Simulation summary

According to r2SCAN, Pb2Sn2SeTe3 in R3m, rhombohedral has a formation energy of -0.42 eV/atom. According to PBEsol, La3YO in Pm-3m, cubic (same cell size and shape as La3InO) has a computed energy band gap of 0.00 eV. According to rev-vdW-DF2, LaRhIn2 in Cmcm, orthorhombic has a formation energy of -0.63 eV/atom. At the MACE-MPA-0 (machine-learned potential) level, Ti2MoPd in P4/mmm shows a softest optical mode frequency at q = 0 (negative if unstable) of 123.6 cm-1. At the LDA level, ZrPt2S5Se in P3m1, trigonal shows a computed direct band gap of 0.909 eV. At the HSE06 level, MgLi2SiTe4 in I-42m, tetragonal (under uniaxial strain of +2% in the [100] direction) shows a computed direct band gap of 2.281 eV. At the r2SCAN level, Rh3CuGa2 in P-3m1 shows a V/N of 13.2 Å³ per atom. At the LDA level, Ca2MgCrO6 in I4/m shows a computed direct band gap of 0.627 eV.